DFT results

[r²SCAN] amorphous InZnO_x (In/Zn = 1/5), Zn atom (bonded to 4 O; 4.00 Å from the defect) at an O vacancy holding one H (charge +1; as H on metal; the missing O was bonded to 4 Zn; nearest metals Zn at 1.9 Å, Zn at 2.0 Å, Zn at 2.1 Å, Zn at 3.1 Å and Zn at 3.1 Å) (remark: not checked against measurements; a learned potential made the glass; without the cell's charged background, about 0.2 eV higher per unit of positive charge; with the core hole its sign may differ): initial-state Zn 1s binding-energy shift (relative to its element's mean in the defect-free film) = -0.03 eV, initial-state Zn 1s binding-energy shift (relative to the same atom without the defect) = 0.09 eV
[r²SCAN] a-InGaZnO (In:Ga:Zn = 1:3:6), Zn atom (bonded to 4 O; 3.66 Å from the defect) at an O vacancy holding one H (charge -1; as H on metal; the missing O was bonded to 1 Ga and 3 Zn; nearest metals Zn at 1.5 Å, Ga at 1.7 Å, Zn at 2.0 Å, Zn at 2.3 Å and Ga at 3.4 Å) (remark: not checked against measurements; a learned potential made the glass; metals trap two of the electrons, and in HSE06 such forms are almost never as stable as charge +1; without the cell's charged background, about 0.2 eV higher per unit of positive charge; with the core hole its sign may differ): initial-state Zn 1s binding-energy shift (relative to its element's mean in the defect-free film) = -0.22 eV, initial-state Zn 1s binding-energy shift (relative to the same atom without the defect) = -0.23 eV
[r²SCAN] amorphous GaZnO_x (Ga/Zn = 1/1), Zn atom (bonded to 4 O; 3.53 Å from the defect) at interstitial H (charge -1; as a hydroxyl; nearest metals Zn at 2.4 Å, Ga at 2.5 Å, Ga at 2.6 Å, Zn at 2.6 Å and Ga at 2.9 Å) (remark: not checked against measurements; a learned potential made the glass; metals trap two of the electrons; without the cell's charged background, about 0.2 eV higher per unit of positive charge; with the core hole its sign may differ): initial-state Zn 1s binding-energy shift (relative to its element's mean in the defect-free film) = -0.04 eV, initial-state Zn 1s binding-energy shift (relative to the same atom without the defect) = 0.07 eV
[r²SCAN] amorphous In-Zn oxide (In:Zn = 1:3), Zn atom (bonded to 3 O; to 4 O without the defect; 3.00 Å from the defect) at an O vacancy holding two H (charge +2; as one H on metal and a hydroxyl; the missing O was bonded to 1 In and 3 Zn; nearest metals In at 1.9 Å, Zn at 2.2 Å, Zn at 2.2 Å, Zn at 2.3 Å and In at 3.3 Å) (remark: not checked against measurements; a learned potential made the glass; without the cell's charged background, about 0.2 eV higher per unit of positive charge; with the core hole its sign may differ): initial-state Zn 1s binding-energy shift (relative to its element's mean in the defect-free film) = 0.79 eV, initial-state Zn 1s binding-energy shift (relative to the same atom without the defect) = 0.04 eV